Computed values

According to harmonic transition-state theory on r2SCAN+rVV10//rev-vdW-DF2, the reaction HCHO* → HCO* + H* on Ru(0001) precovered with 1.3 dmbd per nm² (1.59 nm² cell, dmbd: 2,3-dimethylbutadiene) (remark: the same calculation in rev-vdW-DF2 missed its lab check on clean surfaces' barriers; any barrier to entering the layer is left out) has a log10 of the reaction probability per collision from the gas (300 °C, if the layer doesn't block it) of 0.0. At the harmonic transition-state theory on RPBE//rev-vdW-DF2 level, the reaction (CH3)2NNH2* → N(CH3)2* + NH2* on Mo(110) precovered with 4.5 N(CH3)2 per nm² (1.12 nm² cell) (remark: the layer rearranges into a higher form than its reference, and a lower one may exist; any barrier to entering the layer is left out; only an estimate, as no saddle converged; may be too fast, as any rise to the separated fragments isn't counted) shows a log10 of the reaction probability per collision from the gas (300 °C, if the layer doesn't block it) of -17.1.